First-principles data

- RbCuTeBr6 [C2]: r2SCAN+rVV10 electron effective mass m_e* at 5° to [10−1] 3.4 m0, electron m* (∥ b) 4.2 m0, electron effective mass m_e* at 2° to [101] 4.3 m0